Calculated properties

We ran r2SCAN meta-GGA on non-polar orthorhombic (Pbcn) HfO2 with Y on 3.12% of the cation sites and V on 3.12% of the cation sites (stress-free, one quasi-random Hf30YVO64 cell) (remark: not checked against measurements) and found that its ΔE vs. Pca2_1 is 10.7 meV per formula unit. We ran DFT (PBEsol) on antipolar orthorhombic (Pbca) Hf$_{0.5}$Zr$_{0.5}$O$_{2}$ with Si on 6.25% of cation sites and uncompensated O vacancies on 1.56% of O sites (cell and ions relaxed to zero stress, single Hf$_{15}$Zr$_{15}$Si$_{2}$O$_{63}$ SQS cell) (remark: not checked against measurements) and found that its ΔE vs. Pca2_1 is 22.2 meV per formula unit. When Al/Cl co-doped ZrO$_{2}$ (antipolar o-phase, Pbca, 6.25% Al on cation sites, 3.12% Cl on anion sites) (cell and ions relaxed to zero stress, single Zr$_{30}$Al$_{2}$O$_{62}$Cl$_{2}$ SQS cell) is calculated with DFT (PBEsol) (remark: not checked against measurements), the ΔE vs. Pca2_1 is 9.4 meV per formula unit. When tetragonal (P42/nmc) ZrO2 with Mg on 3.12% of the cation sites and Nb on 6.25% of the cation sites (stress-free, one quasi-random Zr29Nb2MgO64 cell) is calculated with r²SCAN+rVV10 (remark: this method missed its lab check), the ΔE vs. Pca2_1 is 19.2 meV per formula unit. We ran r²SCAN+rVV10 on t-phase Hf$_{0.5}$Zr$_{0.5}$O$_{2}$ (space group P42/nmc) with 3.12 cation% Sr and 6.25 cation% Ta (cell and ions relaxed to zero stress, single Zr$_{15}$Hf$_{14}$Ta$_{2}$SrO$_{64}$ SQS cell) (remark: this method missed its lab check; the tetragonal cell is distorted, and is tetragonal only on average) and found that its ΔE vs. Pca2_1 is 34.0 meV per formula unit. When aluminum and vanadium co-doped ZrO$_{2}$, monoclinic P21/c polymorph, 3.12% and 3.12% of cation sites respectively (cell and ions relaxed to zero stress, single Zr$_{30}$AlVO$_{64}$ SQS cell) is calculated with r2SCAN meta-GGA (remark: not checked against measurements), the ΔE vs. Pca2_1 is -48.2 meV per formula unit. We ran HSE06 on r²SCAN+rVV10 geometries on P21/c monoclinic HfO$_{2}$ in which S occupies 3.12% of the anion sites (unstrained Hf$_{32}$O$_{62}$S$_{2}$ supercell) (remark: not checked against measurements) and found that its ΔE vs. Pca2_1 is -70.6 meV per formula unit. When silicon- and titanium-codoped HfO$_{2}$, space group Pbcn (No. 60), cation-site fractions 3.12% Si and 3.12% Ti (cell and ions relaxed to zero stress, single Hf$_{30}$SiTiO$_{64}$ SQS cell) is calculated with DFT (PBEsol) (remark: not checked against measurements), the ΔE vs. Pca2_1 is 32.3 meV per formula unit. We ran DFT (PBEsol) on the antipolar Pbca phase of Hf$_{0.5}$Zr$_{0.5}$O$_{2}$ with Sr and Ta substituted on 6.25% and 12.5% of the cation sites, respectively (cell and ions relaxed to zero stress, single Hf$_{13}$Zr$_{13}$Ta$_{4}$Sr$_{2}$O$_{64}$ SQS cell) (remark: not checked against measurements) and found that its ΔE vs. Pca2_1 is -12.7 meV per formula unit. We ran r²SCAN+rVV10 on antipolar orthorhombic (Pbca) Hf$_{0.75}$Zr$_{0.25}$O$_{2}$ doped with 3.12 cat.% Mg, charge-compensated by oxygen vacancies on 1.56% of the O sites (cell and ions relaxed to zero stress, single Hf$_{23}$Zr$_{8}$MgO$_{63}$ SQS cell) (remark: not checked against measurements) and found that its ΔE vs. Pca2_1 is -17.6 meV per formula unit. We ran DFT (PBEsol) on La-doped t-HfO$_{2}$ (P42/nmc, 12.5% cation substitution, 3.12% of O sites vacant for charge compensation, dopants filling successive cation planes normal to the polar-phase c axis) (unstrained Hf$_{28}$La$_{4}$O$_{62}$ supercell) (remark: the same calculation in r2SCAN+rVV10 missed its lab check; the polar phase is strongly distorted; the tetragonal cell is distorted, and is tetragonal only on average) and found that its ΔE vs. Pca2_1 is -22.5 meV per formula unit. We ran DFT-LDA on antipolar orthorhombic (Pbca) ZrO2 with N on 3.12% of the anion sites and F on 3.12% of the anion sites (unstrained Zr$_{32}$O$_{60}$N$_{2}$F$_{2}$ supercell) (remark: not checked against measurements) and found that its ΔE vs. Pca2_1 is -14.0 meV per formula unit.